DFT results

- Pd₅SiP (P4/mmm): HSE12 V/N 14.4 Å^3/atom
- ScIn2AlN4 (C2/m): PET-OMat-S (machine-learned potential) bulk modulus B_0 176 GPa
- BeZn₂CdTe₄ (P4̄2m): DFT (r2SCAN) low-frequency dielectric constant 10.2
- Kr (Pm-3n), at 3 GPa: optPBE-vdW V/N 35.9 Å^3/atom
- RbSiH₂ (C2), +2% biaxial strain in the (100) plane: MS0 calculated band gap 2.64 eV
- Cs₂Ga₂Bi₂O (C2/m): hybrid DFT (HSE06) ρ 6.080 g/cm³, mean NN distance 2.565 Å, lattice parameter along the a axis 13.13 Å, b 4.559 Å, unit-cell edge length c 8.962 Å, β (conventional cell) 121.3 °
- Ti₂GaSb₃ (P4̄m2): PET-OMAD-S (machine-learned potential) elastic constant C44 68.74 GPa, ν_VRH 0.224, polycrystalline P-wave velocity 4.973 km s⁻¹, transverse sound velocity v_t of the polycrystalline aggregate 2.967 km s⁻¹, θ_D^el 361.7 K
- AgInGa₄TeS₃Se₄ (Cm): r2SCAN+D4 hole eff. mass (directional harmonic avg.) 0.842 m_e, AgInGa₄S₄Se₄–AgInGa₄Te₄Se₄ mixing energy (P4̄2m endmembers as reference) 0.819 meV/atom